Ca$_{2}$ZnGa (#38) | DFT-r2SCAN | hyperbolic window width 0.00 eV | mean imaginary part of the interband dielectric function from 800 to 2500 nm 30
Ca$_{2}$Pd$_{2}$Zn$_{3}$ (#12) | DFT-r2SCAN | hyperbolic window width 0.00 eV | mean imaginary part of the interband dielectric function from 800 to 2500 nm 40
La2Pd3Ga5 (Ibam) | DFT-r2SCAN | hyperbolic window width 0.00 eV | mean imaginary part of the interband dielectric function from 800 to 2500 nm 46
Sr2IrPdN (P4/mmm) | DFT-r2SCAN | hyperbolic window width 0.00 eV | mean imaginary part of the interband dielectric function from 800 to 2500 nm 20
Yb$_{2}$Tl (#62) | DFT-r2SCAN | hyperbolic window width 0.00 eV | mean imaginary part of the interband dielectric function from 800 to 2500 nm 31
BaMg$_{9}$In$_{2}$ (#141) | DFT-r2SCAN | hyperbolic window width 0.00 eV | mean imaginary part of the interband dielectric function from 800 to 2500 nm 61
MgIn$_{5}$Ga$_{2}$ (#139) | DFT-r2SCAN | hyperbolic window width 0.00 eV | mean imaginary part of the interband dielectric function from 800 to 2500 nm 67
Al2Au2Dy (P4/nmm, #129) | DFT-r2SCAN | hyperbolic window width 0.00 eV | mean imaginary part of the interband dielectric function from 800 to 2500 nm 28
LaNiPdZn (R3m) | DFT-r2SCAN | hyperbolic window width 0.00 eV | mean imaginary part of the interband dielectric function from 800 to 2500 nm 36
HfZrPd (P4/nmm) | DFT-r2SCAN | hyperbolic window width 0.00 eV | mean imaginary part of the interband dielectric function from 800 to 2500 nm 32
SrZnIn$_{2}$ (#63) | DFT-r2SCAN | hyperbolic window width 0.00 eV | mean imaginary part of the interband dielectric function from 800 to 2500 nm 24
La$_{6}$SnBi (#123) | DFT-r2SCAN | hyperbolic window width 0.00 eV | mean imaginary part of the interband dielectric function from 800 to 2500 nm 42
Co$_{4}$Pt$_{3}$ (#139) | DFT-r2SCAN | hyperbolic window width 0.00 eV | mean imaginary part of the interband dielectric function from 800 to 2500 nm 49
K$_{3}$ScZr$_{2}$S$_{6}$ (#12) | DFT-r2SCAN | hyperbolic window width 0.75 eV | mean imaginary part of the interband dielectric function from 800 to 2500 nm 0.30
Au$_{3}$In$_{4}$ (#12) | DFT-r2SCAN | hyperbolic window width 0.00 eV | mean imaginary part of the interband dielectric function from 800 to 2500 nm 34
SrTa3Se6 (P63/mcm) | r²SCAN+rVV10 | hyperbolic window width 0.11 eV | mean imaginary part of the interband dielectric function from 800 to 2500 nm 0.01